| compound | system | method | remark | result |
|---|---|---|---|---|
| atomic H adsorbed on AlN(0001), with NH2 on three in four of the top Al atoms and NH3 on the rest | coverage 1.00 per nm² | rev-vdW-DF2//r2SCAN+rVV10 | not checked against measurements; a self-trapped state could be lower; the gap nearly closes, so it's sensitive to the cell and method; the slab has an unscreened polarization field | adsorption energy (negative if bound) -1.19 eV; adsorption energy (against half a free H2 molecule) 1.24 eV |
| TaCl5 on monoclinic HfO2(001) after fluorination to 7.6 bridging F per square nanometre | coverage 0.95 per nm², intact | HSE06-D3//r2SCAN+rVV10 | not checked against measurements; one of several forms of this termination; the surface is metastable, as it has a lower form | adsorption energy (negative if bound) -2.07 eV |
| NH3 on F-precovered Mo(110) (10.7 F/nm²) | 1.12 nm² cell | optB88-vdW//rev-vdW-DF2 | the same calculation in rev-vdW-DF2 missed its lab check on clean surfaces; the layer has a lower arrangement that the search missed | adsorption energy (negative if bound) -1.30 eV; change in adsorption energy from the clean surface (positive if weaker) -0.18 eV |
| MeNH2 adsorbed on α-cristobalite SiO2(101) with 4.9 single silanols per nm² | coverage 0.61 per nm², intact | ωB97M-V//r2SCAN+rVV10 | the same calculation in r2SCAN+rVV10 missed its lab check | adsorption energy (negative if bound) -0.79 eV |